DFT results

crystal & case & method & remark & TS Mo···F distance (bond cleavage) [Å] & magnitude of the TS imaginary frequency with the slab atoms held fixed [1/cm] & total net Bader charge of the adsorbed species in the TS geometry [e] & ZPE correction to the forward barrier [eV] \\
\hline
MoF6* → MoF5* + F* step on Si-terminated Mo3Si(110) at a N(CH3)2 precoverage of 3.0 nm⁻² & simulation cell of 1.35 nm² in the surface plane & rev-vdW-DF2 & the layer rearranges into a higher form than its reference, and a lower one may exist & 2.48 & 140 & -2.11 & 0.01 \\